Within transition-state theory on PBEsol with r2SCAN+rVV10's prefactor, a single Ru adatom on Ir-substituted Mo(110) (Ir in 1/4 of the top layer) (remark: not checked against measurements; the added element's arrangement is assumed) is found to have a surface-diffusion hop rate per path, lowest-barrier direction, 25 °C of 0.0030 s⁻¹, a surface-diffusion hop rate per path, lowest-barrier direction, 100 °C of 2.9 s⁻¹, a surface-diffusion hop rate per path, lowest-barrier direction, 250 °C of 7500 s⁻¹ and a surface-diffusion hop rate per path, lowest-barrier direction, 400 °C of 580000 s⁻¹. The reaction Si-O + NH3 → Si-NH2 + H-O of one molecule with one Si-O bond in B/P co-doped amorphous silica (3 B and 2 P per 14 Si, Si28B6P4O75 supercell) (at one 1.61 Å bond picked as typical, with the attacked Si bonded to 4 O, and the leaving O to 2 Si at an angle of 139° to the bond) was studied in r2SCAN+rVV10 (remark: this method missed its lab check on reaction energies; the glass is a bond-switching model; other bonds change too), where its Gibbs free energy of reaction at 25 °C with each gas at 1 bar equals 1.25 eV, its Gibbs free energy of reaction at 400 °C with each gas at 1 bar equals 1.88 eV and its Gibbs free energy of reaction at 900 °C with each gas at 1 bar equals 2.68 eV. The reaction O-[C3H9Si]* + Ir(acac)3 → O-Ir(acac)2* + [C3H9Si]acac (Ir(acac)3 = tris(acetylacetonato)iridium) at a full inhibitor layer of (dimethylamino)trimethylsilane (bound by SiMe3(NMe2) + H* → SiC3H9* + C2H7N; 0.7 per nm²) on SiOCH model surface of methylated a-SiO2 (2.8 Si-CH3/nm², 1.4 OH/nm²) (1.45 nm² cell) was studied in optB88-vdW//r2SCAN+rVV10 (remark: not checked against measurements; from a constrained structure, not a true saddle; one patch of a glass that a learned potential made; the slab may have a lower form), where its apparent activation energy relative to the separated reactants equals 2.81 eV. Within PBEsol ΔSCF on r2SCAN+rVV10 geometries, an As atom (bonded to 3 Ru of the surface) of reacted AsH3 (split into As (on Ru) and 3 × H (on Ru)) on O-precovered Ru(0001) (0.25 ML, hcp sites, 2×2) (coverage 0.99 per nm²) (remark: not checked against measurements; other products may be lower) is found to have a shift in As 3d5/2 core ionisation energy (binding energy plus adsorbate-free surface work function) relative to arsenic attached to 3 H in AsH3 gas of -3.11 eV. Within r2SCAN+rVV10, SnS-structured monolayer GeS (at +4% strain along the zigzag axis with the other axis held, relaxed from a polar start) (remark: not checked against measurements) is found to have a valence band maximum at the Γ point with respect to the top-surface vacuum level of -5.356 eV and a conduction band minimum at 0.77 of the way along Γ–Y relative to the top vacuum level of -3.228 eV. An O atom (bonded to 1 Ga and 2 Zn; 1.55 Å from the defect) at interstitial H (charge +1; as a hydroxyl; nearest metals Zn at 2.3 Å, Ga at 2.5 Å, In at 2.6 Å, Zn at 2.8 Å and In at 2.9 Å) in amorphous InGaZnO4 with a low mass density of 5.53 g cm⁻³ was studied in HSE06 on r2SCAN geometries (remark: such values missed their lab check; a learned potential made the glass), where its ¹⁷O NMR quadrupolar coupling parameter C_Q equals 3.19 MHz. Within scalar-relativistic r2SCAN, an isolated pair of neutral Mn and La atoms (lowest electronic state found, head-on collision, by centre-of-mass energy) (remark: not checked against measurements) is found to have a closest-approach distance at 300 eV of 0.849 angstrom, a closest-approach distance at 1000 eV of 0.619 angstrom and a closest-approach distance at 3000 eV of 0.4453 angstrom. Within r2SCAN+rVV10, the reaction Si-CH3 + H2S → Si-SH + CH4 of one molecule with one Si-CH3 bond in hydrogenated amorphous silicon carbonitride (SiCN:H) with 39% H (modelled as Si36N22C28H54) (at one 1.88 Å bond picked for a low transition state, with the attacked Si bonded to 1 N and 3 C, and the leaving C to 3 H and 1 Si at angles of 106°, 112° and 116° to the bond) (remark: not checked against measurements; the glass is a bond-switching model) is found to have an initial-state energy (molecule next to the bond) referenced to the free gas and the bare glass of -0.40 eV.